DFT results

We ran the study of a defect (r2SCAN+rVV10, along one configuration coordinate) on antimony at the tellurium position in orthorhombic CuZn<sub>2</sub>AlTe<sub>4</sub> (Pnma, No. 62) and found that its HR factor of the defect is 6.8. When selenium at the bromine position in hexagonal YBr<sub>2</sub>F (P6<sub>3</sub>/mmc, No. 194) is calculated with r2SCAN+rVV10, the HR factor of the defect is 39.9 and the room-temperature linewidth of the acceptor emission band is 0.56 eV.